First-principles data

* monoclinic HfO2(-111) with hydroxyl coverages of 2.3 OH/nm² (terminal) and 2.3 OH/nm² (bridging), reaction O-H* + Mn(EtCp)2 → O-Mn(EtCp)* + EtCpH (first ligand exchange), surface supercell of 1.31 nm²: r2SCAN+rVV10 (remark: this method missed its lab check on barriers; a lower path may exist) overall kinetic barrier for reaction and desorption (largest cumulative climb between any state and a later one) 0.59 eV
* amorphous SiO2 with a surface OH density of 4.1 nm⁻², reaction O-H* + SiH3(NiPr2) → O-SiH2(NiPr2)* + H2 (first ligand exchange), simulation cell of area 1.45 nm²: HSE06-D3(BJ)//r2SCAN+rVV10 (remark: r2SCAN+rVV10 missed its lab check on barriers; includes a rearrangement after desorption; one patch of a glass that a learned potential made) overall kinetic barrier (largest E_later − E_earlier over all pairs of states, counting desorption) 1.65 eV
* inward diffusion of H at the stepped Ru(10-15) surface, the most weakly bound atom of an adsorbed layer of 9.9 H atoms/nm² (10 per cell), with the others left on the surface, from its most stable site on the surface to that up to 2.15 Å deep: rev-vdW-DF2 (remark: not checked against measurements) overall energy barrier without zero-point correction 1.14 eV, barrier zero-point correction ΔZPE 0.05 eV, preexponential factor A at 300 °C 8.2e+12 s⁻¹